Simulation summary

scalar-relativistic r2SCAN predicts that a free pair of neutral helium and argon atoms (lowest unrestricted SCF solution located) has a net number of unpaired spins (0.4 Å apart) of 0.00, a net number of unpaired spins (0.45 Å apart) of 0.00, a net number of unpaired spins (0.5 Å apart) of 0.00, a net number of unpaired spins (0.6 Å apart) of 0.00, a net number of unpaired spins (0.7 Å apart) of 0.00 and a net number of unpaired spins (0.9 Å apart) of 0.00.

scalar-relativistic LDA gives a free pair of neutral titanium and krypton atoms (lowest unrestricted SCF solution located) (remark: unlike r2SCAN's) a net number of unpaired spins (0.35 Å apart) of 0.00, a net number of unpaired spins (1 Å apart) of 0.00, a net number of unpaired spins (1.1 Å apart) of 4, a net number of unpaired spins (1.2 Å apart) of 2, a net number of unpaired spins (1.3 Å apart) of 2 and a net number of unpaired spins (1.4 Å apart) of 2.

scalar-relativistic LDA gives a free pair of neutral helium and tungsten atoms (lowest unrestricted SCF solution located) (remark: unlike r2SCAN's) a net number of unpaired spins (0.5 Å apart) of 0.00, a net number of unpaired spins (0.6 Å apart) of 0.00, a net number of unpaired spins (0.7 Å apart) of 0.00, a net number of unpaired spins (0.8 Å apart) of 0.00, a net number of unpaired spins (0.9 Å apart) of 0.00 and a net number of unpaired spins (1 Å apart) of 0.00.

scalar-relativistic r2SCAN predicts that a free pair of neutral germanium and barium atoms (lowest unrestricted SCF solution located) has a net number of unpaired spins (0.8 Å apart) of 0.00, a net number of unpaired spins (0.9 Å apart) of 0.00, a net number of unpaired spins (1 Å apart) of 0.00, a net number of unpaired spins (1.1 Å apart) of 0.00, a net number of unpaired spins (1.2 Å apart) of 0.00 and a net number of unpaired spins (1.3 Å apart) of 0.00.

scalar-relativistic CCSD(T) gives a free pair of neutral niobium and lanthanum atoms (lowest unrestricted SCF solution located) (remark: less sure, as one determinant describes the pair poorly; unlike r2SCAN's) a net number of unpaired spins (2 Å apart) of 2.

scalar-relativistic LDA gives a free pair of neutral barium and osmium atoms (lowest unrestricted SCF solution located) (remark: unlike r2SCAN's) a net number of unpaired spins (0.8 Å apart) of 2.

scalar-relativistic Hartree-Fock predicts that a free pair of neutral ruthenium and iodine atoms (lowest unrestricted SCF solution located) (remark: unlike r2SCAN's) has a net number of unpaired spins (0.35 Å apart) of 5, a net number of unpaired spins (1.4 Å apart) of 3 and a net number of unpaired spins (1.5 Å apart) of 3.

scalar-relativistic ωB97M-V gives an isolated pair of neutral Sc and Lu atoms (lowest electronic state found, spin-unrestricted) (remark: unlike r2SCAN's) a net number of unpaired spins (1.6 Å apart) of 0.00, a net number of unpaired spins (1.8 Å apart) of 0.00, a net number of unpaired spins (2 Å apart) of 0.00 and a net number of unpaired spins (2.2 Å apart) of 2.